Computed values

1. VW2MoS8 [P3m1], at 0.5 GPa: PBE+D3(BJ) volume 17.0 Å³/atom
2. rhombohedral Ga$_2$AlB$_3$N$_6$ [R3, no. 146], at 1.5 gigapascals: r2SCAN+rVV10 electron effective mass 0.49 m_e
3. tetragonal AlPb$_2$NbO$_6$ [I4mm, no. 107], Amm2-ordered, unlike-pair fraction 100%: PBE volume 12.4 Å³/atom
4. trigonal Ge$_5$Si$_7$ [P3m1, no. 156], (10-10) plane strained biaxially by -1.5%: Tersoff (force field) volume 20.6 Å³/atom